Computed values

compound & space group & case & method & remark & result \\
\hline
ordered In$_{0.75}$Al$_{0.25}$As & No. 215 & Ti$_\text{Al}$ defect, ordered alloy & DD-RSH-CAM & spin-orbit coupling matters here, and is left out; less sure for a partly filled d or f shell; this method missed its lab check & (0/+) defect level above the top of the valence band 0.29 eV; (0/+) defect level below the bottom of the conduction band 0.86 eV \\
the reaction MoOCl4(g) + 2 H2O(g) → Mo(s) + 3/2 O2(g) + 4 HCl(g) & - & - & optB88-vdW//rev-vdW-DF2 & this method missed its lab check, putting depositions too far uphill & reaction energy from total electronic energies 8.31 eV; free energy of reaction, ΔG$_r$, at 200 °C and a partial pressure of 1 bar for each gas 6.35 eV; free energy of reaction, ΔG$_r$, at 300 °C and a partial pressure of 1 bar for each gas 6.03 eV; free energy of reaction, ΔG$_r$, at 400 °C and a partial pressure of 1 bar for each gas 5.70 eV \\
In-doped wurtzite GaN with In on 33.3% of cation sites & - & (0001) growth plane, +1% biaxial strain, one quasi-random Ga$_{32}$In$_{16}$N$_{48}$ simulation cell, free of domain walls & r2SCAN & not checked against measurements & piezoelectric stress coefficient e$_{33}$ 1.05 C m⁻²; piezoelectric stress coefficient e$_{31}$ -0.38 C m⁻²; piezoelectric stress coefficient e$_{15}$ -0.28 C m⁻²; effective e$_{31}$ of a clamped film -0.70 C m⁻² \\
solid Sn(C8H21N2Si2)2 (C8H21N2Si2 has SMILES CC(=N[Si](C)(C)C)[N-][Si](C)(C)C) & - & molecular crystal, space group Pbcn, 4 formula units per primitive cell & rev-vdW-DF2 & this method missed its lab check on differences between like compounds; this functional's sublimation energies depend on the pseudopotentials & sublimation energy excluding zero-point and thermal contributions 142.2 kJ mol⁻¹; sublimation enthalpy at 298 K, estimated as the static lattice energy magnitude minus 2RT 137.2 kJ mol⁻¹; ΔE (crystal → unrelaxed gas-phase molecules) 159.0 kJ mol⁻¹; energy change upon gas-phase geometry optimization of a molecule extracted from the crystal -16.8 kJ mol⁻¹ \\
Si(111), with one H on each top Si atom & - & etch step (*Si)GeH(OH)2 + HCl(g) → *SiH + GeHCl(OH)2(g) (HCl breaking the last Ge-Si back bond), 1.15 nm² cell & rev-vdW-DF2//r2SCAN+rVV10 & not checked against measurements & ΔE$_{ads}$ prior to reaction (< 0 when bound) -0.38 eV; overall reaction energy (isolated reactants to isolated products) -0.22 eV; ΔE (separated reactants → adsorbed products) -0.46 eV; desorption energy of the gas-phase product 0.23 eV \\
dissociative electron attachment to gas-phase BCl$_2$(NH$_2$) yielding BCl(NH$_2$)⁻ + Cl & - & - & ωB97M-V//ωB97X-D3(BJ) & not checked against measurements & thermochemical reaction threshold ΔE(0 K) 4.51 eV \\
F/NH-terminated a-Si$_3$N$_4$ (4.3 F/nm², 4.3 NH/nm²) & - & etch step (*N)2SiF2 + HF(g) → (*N)SiF3 + *NH (HF breaking the Si-N back bond; once the site has reacted with 1 HF), cleavage of the 1.72 Å bond of the Si initially coordinated by F at 1.58 and 1.58 Å and N at 1.72 and 1.74 Å, cell area 1.16 nm² & rev-vdW-DF2//r2SCAN+rVV10 & r2SCAN+rVV10 missed its lab check on barriers; its edge-sharing tetrahedra may be unusually reactive; one patch of a glass that a learned potential made; one site of one small amorphous model; the surface is metastable, as it has a lower form & E$_a$ (from the adsorbed state) 1.04 eV; saddle-point energy relative to the separated-reactant asymptote 0.63 eV; E$_a$,rev 1.54 eV \\
hydroxylated wurtzite ZnO(0001) with 5.6 bridging OH/nm² & - & reaction O-H* + O-GaMe2* → (O)2GaMe* + CH4 (later ligand exchange; following O-H* + GaMe3 → O-GaMe2* + CH4; the grafted Ga is bonded to one O and one OH of the surface), periodic surface cell, 1.08 nm² & r2SCAN+rVV10 & not checked against measurements; may be largely strain; the polar slab has an unscreened field & ΔE$_{rxn}$ (separated products) 0.36 eV; energy change of reaction up to the adsorbed products 0.03 eV; E$_{des}$ of the gaseous product 0.33 eV \\